Computed values

HSE06 hybrid DFT predicts that tetragonal intermetallic Sc3RuAl2 (P4/mmm, No. 123) has a density of states within about 0.4 eV of the Fermi level of 0.278 states/eV per atom.
vdW-DF3-opt1 predicts that Li on the Nb site in A15 Nb3Te (16.7% Li substitution) has a density of states within about 0.4 eV of the Fermi level of 0.684 states/eV per atom.
DFT-LDA predicts that Zn substituting for Ga in Sc6Ga2N (Fm-3m) (1 in 8) has a density of states within about 0.4 eV of the Fermi level of 0.830 states/eV per atom.
r2SCAN meta-GGA gives hexagonal intermetallic YNi4Ga6 (P-6m2, No. 187) a density of states within about 0.4 eV of the Fermi level of 0.367 states/eV per atom.
MS1 predicts that Zr10AlSnSb4 (C2) has a density of states within about 0.4 eV of the Fermi level of 0.696 states/eV per atom.
r2SCAN meta-GGA gives P on the Sb site (8-fold site) in hexagonal Zr5Sb4 (zirconium antimonide) (P63/mcm, No. 193) (1 out of 16) a density of states within about 0.4 eV of the Fermi level of 0.539 states/eV per atom.
DFT (PBEsol) gives a neutral Au-on-Sr antisite in Sr2CoAuN (P4/mmm) (30-atom cell) a density of states within about 0.4 eV of the Fermi level of 0.444 states/eV per atom.
vdW-DF3-opt2 predicts that the neutral Pd self-interstitial in rhombohedral intermetallic BaMgPdZn (R3m, No. 160) (32-atom supercell) has a density of states within about 0.4 eV of the Fermi level of 0.535 states/eV per atom.
r2SCAN meta-GGA predicts that neutral H at an interstitial site in cubic Cu3BiO4 (copper bismuth oxide) (Pm-3n, No. 223) (32-atom supercell) has a density of states within about 0.4 eV of the Fermi level of 0.376 states/eV per atom.
DFT (PBEsol) gives Sb on the Bi site in tetragonal intermetallic Ba2Au7Bi (P-4m2, No. 115) (1 out of 4) a density of states within about 0.4 eV of the Fermi level of 0.345 states/eV per atom.
HISS predicts that a neutral Mg-on-Cu antisite in orthorhombic intermetallic Mg3PdCu (Cmcm, No. 63) (30-atom supercell) has a density of states within about 0.4 eV of the Fermi level of 0.263 states/eV per atom.
WC gives monoclinic intermetallic Ag9Cu (P2/m, No. 10) a density of states within about 0.4 eV of the Fermi level of 0.259 states/eV per atom.
HSEsol predicts that a neutral Co vacancy defect in cubic SrLaCoH6 (strontium lanthanum cobalt hydride) (F-43m, No. 216) (36-atom supercell) has a density of states within about 0.4 eV of the Fermi level of 0.078 states/eV per atom, a spin polarisation near the Fermi level of 99.97 % and a largest spin moment on one atom of 1.187 μB.
HSE06 hybrid DFT predicts that Mo on the Ni site in CaF2-type NiSi2 (1 out of 16) (remark: doubtful) has a density of states within about 0.4 eV of the Fermi level of 0.213 states/eV per atom.
HSE12s gives Ta substituting for Cu in L12 PdCu3 (Pm-3m) (1 in 24) a density of states within about 0.4 eV of the Fermi level of 0.196 states/eV per atom.
r2SCAN meta-GGA predicts that Pt on the Pd site (site 3 of 4) in tetragonal intermetallic TiPd9Al2 (P4/mmm, No. 123) (1 out of 36) has a density of states within about 0.4 eV of the Fermi level of 0.590 states/eV per atom.